Computed values

rVV10 run on C18H8B2N4O4 (space group P-1), at 3 GPa finished: computed direct band gap = 0.764 eV
DFT-r2SCAN run on AlAs6Ga6Sb (space group R3m), +1.5% biaxial strain in the (11-20) plane finished: mean atomic volume = 24.1 Å³ per atom
PET-OMat-S (machine-learned potential) run on Pb2SrTe3 (space group Immm) (remark: without LO-TO splitting) finished: highest optical phonon frequency at Γ = 130 cm⁻¹
DFT-r2SCAN run on As2Be4KP (space group C2/m) (remark: doubtful) finished: average electron effective mass = 0.35 m_e